Computed values

formula, symmetry, theory, linear dichroism at the S 1s absorption edge [Mb], BSE core-exciton binding energy of the first S K-edge peak [eV]
Hg1 In4 P4 S1, "R3m, No. 160", BSE on r2SCAN, 0.07, -1.4
BiInS (bismuth indium sulfide), "C2/m, No. 12", BSE on r2SCAN, 0.18, -0.6